At the r2SCAN+rVV10 level, ordered CaI$_{0.5}$Br$_{1.5}$ (P$\bar{3}$m1) shows an energy above hull of 7 meV/atom, a cohesive energy of 3.90 eV/atom, a density of 3.57 g/cm³ and a formation energy with spin-orbit coupling of -2.171 eV/atom.
According to r2SCAN+rVV10, C$_{6}$H$_{8}$N$_{4}$ (Pna2$_{1}$) has an energy above hull of 161 meV/atom, a cohesive energy of 4.74 eV/atom and a density of 1.56 g/cm³.